First-principles data

Si0.5Ge0.5(100), with OH on each dimer's Si and H on its Ge, on alternate sides of the row, recoil ejection of GeH from the surface, kick along the outward normal to the group GeH as a whole, which has 1 Ge-Ge and 2 Ge-Si bonds to the surface and whose Ge lies 2.12 Å below the highest atom, 1.22 nm² cell at 0 K, one trajectory after a recoil of 8.166 eV
functional: r²SCAN molecular dynamics
force on the GeH group directed back towards the surface at 144.74 fs: 0.31 eV/Å
force on the GeH group directed back towards the surface at 182.16 fs: -0.89 eV/Å